Computed values

Within DFT (LDA), Hg3 S2 Te1 (space group C2, #5) (C2-type order, 13% pairs of dissimilar atoms) is found to have an E_rel (reference: C2 ordering, 27% unlike pairs) of -4.720 meV per atom.